With LAK, we obtain for AgTlSnClF5 (P1) (remark: doubtful: it includes the strain energy of another functional's geometry) an energy of mixing from AgTlSnF6 and AgTlSnCl6 in the P312 structure of -12.10 meV/atom.